DFT results

Q: What does HSE06 give for Ra3SnO [P6_3/mmc, No. 194]?
A: The volume is 36.3 Å³/atom.